Calculated properties

Compound, Space group, System, Functional, Remark, Result, measured
ZnBa₂As₂, Cmc2₁, -, r2SCAN+rVV10, without LO-TO splitting, top optical phonon 205 cm⁻¹, -
BiGeF₇, P2₁, at 300 K, r²SCAN, -, frequency below which heat is carried (50%) 42 cm-1; frequency below which heat is carried (90%) 383 cm-1, -
BaAgF5, P-1, holes, HSE06+SOC, -, Seebeck coefficient at 600 K (doping 1e+18 per cm³) 783 μV/K; Seebeck coefficient at 600 K (doping 1e+19 per cm³) 584 μV/K; Seebeck coefficient at 600 K (doping 1e+20 per cm³) 386 μV/K; Seebeck coefficient at 600 K (doping 1e+21 per cm³) 183 μV/K, -
Mg3HfTi2N6, C2/m, electrons, r2SCAN+SOC, "The undoped crystal's own electrons and holes change the coefficient by 10 μV/K or more up to 10¹⁸ per cm³ at 900 K, and the second set's often at heavier doping and lower temperature too. Those values hang on the gap, and on giving electrons and holes the same relaxation time. r2SCAN usually makes a gap too narrow. HSE06 gives these bands a gap of 1.49 eV", Seebeck coefficient at 600 K (doping 1e+18 per cm³) -612 μV/K; Seebeck coefficient at 600 K (doping 1e+19 per cm³) -415 μV/K; Seebeck coefficient at 600 K (doping 1e+20 per cm³) -225 μV/K; Seebeck coefficient at 600 K (doping 1e+21 per cm³) -77 μV/K, -
AgBS₂, P2₁, -, r²SCAN, -, largest Pockels coefficient 6.08 pm/V; largest n3r 105 pm/V; largest n3r over the permittivity along the field 11.8 pm/V, -
magnesium bromide, P3̄m1, -, r2SCAN+rVV10, -, calculated least direct gap 5.12 eV, band gap 8.2 eV
BeZn₃O₄, Pmn2₁, electron transport, HSE06+SOC, -, Seebeck coefficient at 600 K (doping 1e+18 per cm³) -438 μV/K; Seebeck coefficient at 600 K (doping 1e+19 per cm³) -245 μV/K; Seebeck coefficient at 600 K (doping 1e+20 per cm³) -88 μV/K, -
ordered BaTe₀.₇₅Se₀.₂₅, Cmmm, at 600 K, r2SCAN+rVV10, -, lattice thermal conductivity within one 100 nm grain (a) 1.8 W/(m K); lattice thermal conductivity within one 100 nm grain (b) 1.6 W/(m K); lattice thermal conductivity within one 100 nm grain (c) 1.8 W/(m K), -
Li3CeBi2, P-3m1, at 300 K, r²SCAN, -, lattice thermal conductivity (a) 4.6 W/(m K); lattice thermal conductivity (b) 4.6 W/(m K); lattice thermal conductivity (c) 4.0 W/(m K), -
FeMo₄Zr₉, P6₃/mmc, -, r²SCAN, -, rms displacement along one axis at 298 K (Zr) 0.084 Å; rms displacement along one axis at 298 K (Mo) 0.074 Å; rms displacement along one axis at 298 K (Fe) 0.088 Å, -
In3TaO7, P-1, -, r²SCAN, has imaginary modes; without LO-TO splitting, top optical phonon 918 cm⁻¹, -
Y3NbO7, C2221, electrons, HSE06+SOC, -, Seebeck coefficient at 300 K (doping 1e+18 per cm³) -565 μV/K; Seebeck coefficient at 300 K (doping 1e+19 per cm³) -370 μV/K; Seebeck coefficient at 300 K (doping 1e+20 per cm³) -195 μV/K; Seebeck coefficient at 300 K (doping 1e+21 per cm³) -70 μV/K, -
SnTi₂O₆, P3̄1m, electron transport, HSE06+SOC, -, Seebeck coefficient at 900 K (doping 1e+18 per cm³) -678 μV/K; Seebeck coefficient at 900 K (doping 1e+19 per cm³) -480 μV/K; Seebeck coefficient at 900 K (doping 1e+20 per cm³) -286 μV/K; Seebeck coefficient at 900 K (doping 1e+21 per cm³) -122 μV/K, -
ZrBi₂O₅, Pnma, -, r²SCAN, -, calculated least direct gap with spin-orbit coupling 1.52 eV, -
CdAlBiTe, R3m, electrons, r2SCAN+SOC, "The undoped crystal's own electrons and holes change the coefficient by 10 μV/K or more up to 10¹⁸ per cm³ at 600 K and up to 10¹⁸ at 900 K, and the second set's often at heavier doping and lower temperature too. Those values hang on the gap, and on giving electrons and holes the same relaxation time. r2SCAN can close a real gap. HSE06 gives these bands a gap of 0.08 eV", Seebeck coefficient at 900 K (doping 1e+18 per cm³) -68 μV/K; Seebeck coefficient at 900 K (doping 1e+19 per cm³) -107 μV/K, -
Rh2WO6, P42/mnm, -, r2SCAN+SOC, "The undoped crystal's own electrons and holes change the coefficient by 10 μV/K or more up to 10²⁰ per cm³ at 300 K, up to 10²¹ at 600 K and up to 10²¹ at 900 K, and the second set's often at heavier doping and lower temperature too. Those values, of which some even have their sign reversed, hang on the gap, and on giving electrons and holes the same relaxation time. r2SCAN usually makes a gap too narrow. HSE06 gives these bands a gap of 1.21 eV", undoped Seebeck coefficient (300 K) -24 μV/K; undoped Seebeck coefficient (600 K) -39 μV/K; undoped Seebeck coefficient (900 K) -70 μV/K, -
HoSI, Pmmn, at 600 K, r2SCAN+rVV10, -, lattice thermal conductivity 1.1 W/(m K); isotopically pure lattice thermal conductivity 1.1 W/(m K); lattice thermal conductivity in 100 nm grains 0.92 W/(m K); lattice thermal diffusivity 0.87 mm²/s; isochoric heat capacity 1.22 MJ/(m³ K); heat capacity weighted anharmonic linewidth percent of frequency 4.7, -
magnesium thioaluminate, R3̄m, electron transport, r2SCAN+SOC, -, Seebeck coefficient at 900 K (doping 1e+18 per cm³) -720 μV/K; Seebeck coefficient at 900 K (doping 1e+19 per cm³) -522 μV/K; Seebeck coefficient at 900 K (doping 1e+20 per cm³) -326 μV/K; Seebeck coefficient at 900 K (doping 1e+21 per cm³) -141 μV/K, -
CuSnAsS4, Imma, holes, HSE06+SOC, -, Seebeck coefficient at 600 K (doping 1e+18 per cm³) 650 μV/K; Seebeck coefficient at 600 K (doping 1e+19 per cm³) 502 μV/K; Seebeck coefficient at 600 K (doping 1e+20 per cm³) 306 μV/K; Seebeck coefficient at 600 K (doping 1e+21 per cm³) 121 μV/K, -
CuC4ONH7Cl, C2/m, holes, HSE06+SOC, "The holes are so heavy that they may hop rather than move in bands, which the calculation assumes", Seebeck coefficient at 300 K (doping 1e+18 per cm³) 753 μV/K; Seebeck coefficient at 300 K (doping 1e+19 per cm³) 555 μV/K; Seebeck coefficient at 300 K (doping 1e+20 per cm³) 356 μV/K; Seebeck coefficient at 300 K (doping 1e+21 per cm³) 156 μV/K, -
V₃Si₂O₈, Pc, at 600 K, r2SCAN+U, -, frequency below which heat is carried in 100 nm grains (50%) 105 cm-1; frequency below which heat is carried in 100 nm grains (90%) 249 cm-1, -
UP₂S₆, P4₂/m, at 300 K, r2SCAN+rVV10, -, frequency below which heat is carried (50%) 30 cm-1; frequency below which heat is carried (90%) 61 cm-1, -
YAgZnF6, P-31c, holes, HSE06+SOC, "The holes are so heavy that they may hop rather than move in bands, which the calculation assumes", Seebeck coefficient at 900 K (doping 1e+18 per cm³) 866 μV/K; Seebeck coefficient at 900 K (doping 1e+19 per cm³) 668 μV/K; Seebeck coefficient at 900 K (doping 1e+20 per cm³) 469 μV/K; Seebeck coefficient at 900 K (doping 1e+21 per cm³) 269 μV/K, -
PbAc3Ga5O14, P321, -, r²SCAN, -, highest phonon frequency 747 cm-1; mean phonon frequency 329 cm-1; Debye temperature of the mean phonon frequency 631 K; widest phonon gap 28 cm-1; zero point energy 61.2 meV/atom; isochoric specific heat at 298 K 0.308 J/(g K), -